Simulation summary

Calculations on a Mo atom (bonded to 5 Cl, and to O of the surface) of intact adsorbed MoCl5 on (111) surface of iridium with 25% of its fcc hollows occupied by oxygen in a 2×2 superstructure (coverage 0.98 per nm²) with r2SCAN+rVV10 (remark: may be in another magnetic state; at best metastable, as a reacted form is lower; a bond of the surface opens) yield a Mo-Cl bond length (min) of 2.26 Å, a maximum bond distance r$_{max}$(Mo–Cl) of 2.62 Å, an adsorbate–surface Mo–O bond length of 1.76 Å and a height relative to the topmost heavy atom of the surface before adsorption of 2.3 Å.